Calculated properties

With PET-MAD-S 1.6+D3(BJ) (machine-learned potential), we obtain for fluorite MgF<sub>2</sub> [Fm-3m, No. 225] a total energy with respect to the Pa-3 structure of 103.5 meV per atom.

With GFN1-xTB (tight binding), we obtain for CuBr [P6<sub>3</sub>/mmc, No. 194] a total energy with respect to the Pa-3 structure of 57.19 meV per atom.